UAuSn (P63/mmc): calculated and measured properties

Lattice constant c. Calculations give 5.755 Å with GGA-PBEsol. In the lab it is 7.208 Å (CaIn2 type).

Band gap. Calculations give 0.00 eV with PBEsol+SOC, 0.00 eV with HSE, 0.00 eV with r²SCAN, 0.00 eV with GGA-PBEsol, 0.00 eV with rVV10, 0.00 eV with BEEF-vdW and 0.00 eV with LDA. Measurements give 0 eV (CaIn2 type, metallic, no gap).

Lattice constant a. Calculations give 5.019 Å with GGA-PBEsol. In the lab it is 4.717 Å (CaIn2 type).